{"formula": "Pd4Ni", "sg": "I4/mmm", "xc": "r2SCAN", "remark": "doubtful: two programs disagree under PBEsol", "density of states within about 0.2 eV of the Fermi energy [states/eV per atom]": 1.050}
{"formula": "Nb2Cu", "sg": "I4/mcm", "xc": "LDA", "density of states within about 0.2 eV of the Fermi energy [states/eV per atom]": 0.909}
{"formula": "NbPd8", "case": "(100)-oriented film, thickness ≈ 8 Å, indexed as {110} in the underlying cubic cell, Ag substituted for the outermost Pd", "xc": "HSE06", "density of states within about 0.2 eV of the Fermi energy [states/eV per atom]": 0.326}
{"formula": "tetragonal TiBi2", "sg": "#140", "xc": "r²SCAN+rVV10", "density of states within about 0.2 eV of the Fermi energy [states/eV per atom]": 0.519}
{"formula": "hexagonal ordered Sc2CS0.5Se0.5", "sg": "#187", "xc": "LDA", "density of states within about 0.2 eV of the Fermi energy [states/eV per atom]": 0.100}
{"formula": "hexagonal HfZrSn", "sg": "#189", "xc": "TM", "density of states within about 0.2 eV of the Fermi energy [states/eV per atom]": 0.501}
{"formula": "tetragonal YPtAg2", "sg": "#139", "xc": "r2SCAN", "density of states within about 0.2 eV of the Fermi energy [states/eV per atom]": 0.303, "mean Fermi speed [10⁵ m/s]": 6.543}
{"formula": "trigonal CuZnTe2(11-20) surface", "sg": "#156", "case": "4.1 Å thick layer", "xc": "HSEsol", "density of states within about 0.2 eV of the Fermi energy [states/eV per atom]": 0.278}
{"formula": "NbCu2", "sg": "P6/mmm", "case": "(11-20) surface, 8.5 Å film", "xc": "HSE06", "density of states within about 0.2 eV of the Fermi energy [states/eV per atom]": 0.614}
{"formula": "MoSi2-type Ti2Pd", "sg": "I4/mmm", "case": "(101) surface, 14.7 Å film", "xc": "PBEsol", "density of states within about 0.2 eV of the Fermi energy [states/eV per atom]": 0.918}
{"formula": "FeSi", "case": "(110) film, about 14 Å thick, with Mn for the outermost Fe", "xc": "TASK", "density of states within about 0.2 eV of the Fermi energy [states/eV per atom]": 0.143, "near-EF spin polarization [%]": -18.88, "largest atomic spin magnetic moment [Bohr magnetons]": 3.010}
{"formula": "orthorhombic Nb3WMo8(001) surface", "sg": "#71", "case": "4.7 Å thick layer", "xc": "PBEsol", "density of states within about 0.2 eV of the Fermi energy [states/eV per atom]": 1.956}
{"formula": "rhombohedral TiNbC", "sg": "#160", "xc": "HSE06", "density of states within about 0.2 eV of the Fermi energy [states/eV per atom]": 0.529, "mean Fermi speed [10⁵ m/s]": 4.661}
{"formula": "tetragonal Y2PtAg(110) surface", "sg": "#123", "case": "9.9 Å thick layer", "xc": "r²SCAN+SOC", "remark": "doubtful", "density of states within about 0.2 eV of the Fermi energy [states/eV per atom]": 0.720}
{"formula": "Ni5SnAs2", "case": "(001)-oriented film, about 11 Å thick, orientation given in the ordered crystal's axes, with phosphorus in place of the outermost arsenic", "xc": "MS1", "density of states within about 0.2 eV of the Fermi energy [states/eV per atom]": 0.605}
{"formula": "tetragonal SrRuIrGa2(100) surface", "sg": "#119", "case": "10.6 Å thick layer", "xc": "r²SCAN+SOC", "density of states within about 0.2 eV of the Fermi energy [states/eV per atom]": 0.655}